Calculated properties

Task: estimate the HSE06 result for S2Te2VW [P3m1] (remark: doubtful: it includes the strain energy of another functional's geometry).
Answer: heat of formation -0.57 eV/atom